- clean AlN(10-10) slab, surface N atom (bonded to 3 Al, and to Ta of the adsorbate; 0.2 Å above the adsorbate-free surface's top heavy atom) beside reacted Ta(NMe2)5 (split into C8H24N4Ta (on Al and N) and C2H6N (on Al)), surface coverage 0.59 nm⁻²: PBEsol ΔSCF on r2SCAN+rVV10 geometries (remark: its lab check passed, but had no case like this; other products may be lower) BE(N 1s) relative to E_vac of the surface prior to adsorption (single-line experimental calibration) 402.31 eV, N 1s core-level shift with respect to the substrate line 0.96 eV
- amorphous SiO2 with a free OH density of 1.4 nm⁻², etch step (*O)3Si(OH) + HF(g) + H2O(g) → (*O)2SiF(OH) + *OH + H2O(g) (HF breaking the Si-O back bond, with H2O as the proton's relay), Si site, reactant r(Si-O) = 1.62, 1.64, 1.64, 1.66 Å, rupture of the 1.66 Å bond, A_cell = 1.45 nm²: r2SCAN+rVV10 (remark: not checked against measurements; one patch of a glass that a learned potential made; one site of one small amorphous model; the surface is metastable, as it has a lower form) energy change on co-adsorbing the two unreacted molecules (negative means bound) -1.23 eV, ΣE(isolated products) − ΣE(isolated reactants) -2.25 eV, overall reaction energy at the best site identified (reactants and products both separated) -2.32 eV, energy change on forming the adsorbed products from the separated reactants -2.94 eV, desorption energy E_des of the volatile product 0.70 eV
- H-terminated Si(100)-(2×1) (one H per dimer atom), one impact of a neutral 25 eV Kr atom, normal incidence, b = 1.92 Å and 0.14 Å to Si atoms at 1.2 Å and 2.5 Å below the top respectively, Ts = 0 K: r2SCAN molecular dynamics (remark: one trajectory, not a mean) closest-approach distance r_min of the projectile to any hydrogen atom 2.80 angstrom, closest-approach distance r_min of the projectile to any silicon atom 1.88 angstrom, largest kinetic energy acquired by a recoiling Si atom of the target 8.28 eV, largest kinetic energy acquired by a recoiling H atom of the target 0.05 eV
- the reaction SiH2Cl2* → SiH2Cl* + Cl* on Si-terminated IrSi(011) (axes b < a < c) precovered with 5.1 F per nm², 1.57 nm² cell: harmonic transition-state theory on rev-vdW-DF2 (remark: this method missed its lab check on clean surfaces' barriers; it may split as it lands; only an estimate, as no saddle converged) base-10 logarithm of the forward reaction rate constant in s⁻¹ at 200 °C 4.7, base-10 logarithm of the forward reaction rate constant in s⁻¹ at 300 °C 6.1, base-10 logarithm of the forward reaction rate constant in s⁻¹ at 400 °C 7.0
- clean AlAs(110), reaction Te (adatom) + As (top layer) → Te (top layer) + As (adatom) (an adatom's exchange into the top layer), 1.36 nm² cell: transition-state theory on RPBE//r2SCAN+rVV10 (remark: not checked against measurements) log10 of k in 1/s for the activated step at a temperature of 400 °C 6.7, log10 of k in 1/s for the activated step at a temperature of 550 °C 7.8, log10 of k in 1/s for the activated step at a temperature of 700 °C 8.5
- zinc blende InP, complex formed by a C substitutional on P and a C substitutional on P, energetically preferred configuration in each charge state: r2SCAN meta-GGA P_min (q = +2, EF at VBM), lowest principal value of the elastic dipole tensor Pij (P > 0 for expansion) -4.5 eV, intermediate principal double-force moment of the defect (elastic dipole, positive = expansive), charge +2, Fermi level at the top of the valence band -1.6 eV, largest eigenvalue of the defect force-dipole tensor at charge +2, with the Fermi level at the valence band edge (positive when the defect expands the lattice) -0.3 eV
- O adatom on the Ir(211) surface with an initial O areal density of 5.5 nm⁻², supercell area of 1.82 nm²: r2SCAN+rVV10//rev-vdW-DF2 (remark: the same calculation in rev-vdW-DF2 missed its lab check on clean surfaces; the search may have missed a lower arrangement of the layer) formation energy with H2O(g) and H2(g) as reference states 0.87 eV
- Al3 Os2 (space group I4/mmm, no. 139), freestanding (101) thin film (t = 0.36 nm), 6-layer slab, Al-terminated on both sides, outermost Al–Al interlayer spacing 0.59 Å before relaxation, transport along [010] at 300 K: PBEsol + non-self-consistent spin-orbit coupling on rescaled r2SCAN geometries (remark: not checked against measurements) ballistic-limit G/W 2.67 G₀/nm, ballistic conductance per unit cross-sectional area 0.568 ×10¹⁵ S/m², ballistic conductance per area normalized to the bulk value 1.00, electrical conductivity normalized to the bulk value for the same constant relaxation time 0.651
- initially bare Nb(110), after adsorbing 19.6 N per nm², 0.92 nm² cell: rev-vdW-DF2//r2SCAN+rVV10 (remark: r2SCAN+rVV10 missed its lab check on level shifts) electron work function 4.89 eV, work function change relative to the unmodified surface 0.17 eV
- cubic GaP, Pd substitutional on Ga, charge 0, spin 3/2, about Td symmetry, nucleus: Ga with 4 P at 2.36 Å, 6.67 Å from the atom with the most spin, mean of 12 alike: r2SCAN on HSE06 geometries (remark: the ground state is unsure) spin-up minus spin-down electron count in the atom's Voronoi cell -0.001 electrons
- amorphous hydrogenated silicon-rich nitride (SiN:H) with 13 atomic percent hydrogen (simulation cell Si52N56H16), reaction Si-N + HCl → Si-Cl + H-N of one molecule with one Si-N bond, one representative bond, d(Si–N) = 1.71 Å, forming ∠Si–N–Si = 105° and 117°, attacked Si bound to 4 N, leaving N to 3 Si: r2SCAN+rVV10 (remark: the glass is a bond-switching model; the attacked bond doesn't fully break) transition-state ΔZPE with respect to the free molecule and the bare glass 0.00 eV, ZPE correction to the reaction energy (from the gas-phase molecule and pristine glass) 0.17 eV
- sapphire (Al2O3), complex formed by a Ga substitutional on Al and a Hf substitutional on Al, energetically preferred configuration in each charge state: DD-r2SCAN (remark: not checked against measurements) relaxation volume (charge state +1, electron reservoir at the VBM) 13.0 Å³, relaxation volume of the defect with charge +1, electron chemical potential at the CBM 21.0 Å³, dE_f/dε_∥ ((001) biaxial strain, tension positive, charge state +1, EF = E_VBM) -310 meV/%, dE_f/dε (uniaxial stress ∥ [100], tensile ε > 0, q = +1, EF = E_VBM) -109 meV/%
- gas-phase conversion of Si(CH3)4 to SiBr(CH3)3 via protonolysis by HBr with release of CH4: PBE0-D3(BJ)//ωB97X-D3(BJ) (remark: the same calculation in ωB97M-V missed its lab check on activation energies) enthalpic barrier at 298 K from infinitely separated reactants along the singlet reaction path 124.7 kJ/mol
- bare tetragonal SrTiO3(001), SrO-ended, ordered monolayer of the amine C18H39N (R-NH2 → RNH2*, R = octadecyl), 3.3 molecules per nm², 1 per cell: r2SCAN+rVV10 on rev-vdW-DF2 geometries (remark: this kind of calculation missed its lab check; such changes were mostly too negative) coating-induced work function change Δφ from the vacuum level shift under flat-band conditions 0.27 eV
- B1 N1 (space group F-43m, no. 216), complex formed by a Be substitutional on B and a Si substitutional on B, charge 0, atom: Be with 4 N at 1.62 to 1.66 Å, part of the defect: r2SCAN meta-GGA ground-state q_Bader(Be) 1.66 e
- a-SiO2/(-201) β-Ga2O3 heterostructure, O atom (bonded to 3 Si at 1.77 to 1.79 Å; 4.8 Å from the defect's centre; 4.2 Å into the amorphous SiO2 from the interface) at an O vacancy (charge +2; 1.3 Å into the amorphous SiO2 from the interface) in a stack: PBEsol ΔSCF on HSE06 geometries (remark: atoms' shifts narrowly missed their lab check; one small model of the interface; includes a wider rearrangement of the stack; atoms move off their sites; includes this model's interface dipole) core-level O 1s binding-energy shift relative to the mean line inside the β-Ga2O3 without the defect 3.89 eV, initial-state part of the O 1s shift (relative to the mean line inside the β-Ga2O3 without the defect) 2.75 eV, final-state (screening) part of the O 1s shift (relative to the mean line inside the β-Ga2O3 without the defect) 1.14 eV
- fluorinated (001) surface of monoclinic HfO2 with a bridging F coverage of 7.6 nm⁻², surface Hf atom (bonded to 4 O and 2 F, and to O of the adsorbate; 1.0 Å below the adsorbate-free surface's top heavy atom) beside intact adsorbed H2O, surface coverage 0.95 nm⁻²: PBEsol ΔSCF on r2SCAN+rVV10 geometries (remark: its lab check passed, but had no case like this; one of several forms of this termination; the surface is metastable, as it has a lower form; less sure for a transition metal in a compound) Hf 4f7/2 core-level shift with respect to the substrate line 0.20 eV
- amorphous indium gallium zinc oxide with an atomic ratio of In:Ga:Zn = 3:1:1, O atom (bonded to 4 In; 3.52 Å from the defect) at interstitial H (charge -1; as H on metal; nearest metals Zn at 1.9 Å, In at 1.9 Å, In at 2.1 Å, In at 3.1 Å and In at 3.2 Å): r2SCAN meta-GGA (remark: not checked against measurements; a learned potential made the glass; usually not the lowest form at this charge; includes a lasting rearrangement of the glass; without the cell's charged background, about 0.2 eV higher per unit of positive charge; with the core hole its sign may differ) O 1s BE shift (initial state only) vs. mean O BE of the defect-free film 0.70 eV, initial-state contribution to the O 1s binding energy shift, referenced to the same atom with no defect present 0.20 eV
- N6 Ta5 (space group P6_3/mcm, no. 193), Mg interstitial defect: PBEsol on r2SCAN geometries (remark: not checked against measurements) Mg defect formation energy (reference: elemental bulk Mg) -0.26 eV
- (0001) face of beta-Si3N4 bearing 6.0 OH and 6.0 NH species per square nanometre, N atom (in C11H24HfN3; bonded to H, 2 C and Hf) of reacted HfCp(NMe2)3 (turned into C11H24HfN3 (with H from the slab, on O)), surface coverage 0.67 nm⁻²: PBEsol ΔSCF on r2SCAN+rVV10 geometries (remark: its lab check passed, but had no case like this; the surface is metastable, as it has a lower form; other products may be lower) BE(N 1s) relative to E_vac of the surface prior to adsorption (single-line experimental calibration) 405.39 eV, N 1s core-level shift with respect to the substrate line 2.48 eV
- nitrogen vacancy with an added fluorine atom near the interface of SiO2 deposited on the polar faces of Al0.25Ga0.75N, cation-polar (0001) Al0.25Ga0.75N/SiO2 interface #1, site 1.3 Å into Al0.25Ga0.75N: HSE06 hybrid DFT (remark: one site in one model; its depth differs with its charge) net magnetic moment (spin only) in charge state 0 0.00 Bohr magnetons, nearest-neighbour distance of the F atom (F–Al), q = 0 1.753 angstrom, partial charge of the fluorine atom from intrinsic atomic orbitals, charge state 0 -0.48 e
- reaction Cu(Me-amd)* → Cu(CH3NC(CH2)NCH3)* + H* on Al/Cu-terminated θ-CuAl2(101), Me-amd: N,N'-dimethylacetamidinate: RPBE//rev-vdW-DF2 transition-state energy relative to the adsorbed reactant 1.77 eV, TS energy vs. gas-phase reactant -1.64 eV
- gas-phase ligand-exchange reaction MoOCl3 + Zn(C2H5)2 → MoO(C2H5)Cl2 + Zn(C2H5)Cl: transition-state theory with Eckart tunneling on r2SCAN-D4//ωB97X-D3(BJ) (remark: not checked against measurements; a lower saddle may exist; overstated, as the saddle lies below the reactants) log10 of the bimolecular rate constant in cm³/(molecule·s) at 100 °C (high-pressure limit) -14.1, log10 of the bimolecular rate constant in cm³/(molecule·s) at 200 °C (high-pressure limit) -14.6, log10 of the bimolecular rate constant in cm³/(molecule·s) at 300 °C (high-pressure limit) -14.9, log10 of the bimolecular rate constant in cm³/(molecule·s) at 400 °C (high-pressure limit) -15.1
- polar o-phase (Pca21) HfO2 (100) film with 6 layers of metal ions and vacuum on both sides, polarization along c, 1×2 in-plane cell, no adsorbates, 1 Zr-for-Hf substitutions per 51 Å² cell, dopants one cation layer below the surface: r2SCAN+rVV10 (remark: not checked against measurements; the k-mesh can miss a band edge) ionisation energy I for the face near the dopant sites 7.63 eV, ionisation energy of the far face 7.67 eV, electron affinity of the surface near the dopants 3.37 eV, electron affinity χ on the far side of the film 3.40 eV, calculated band-gap energy (counting any surface states) 4.3 eV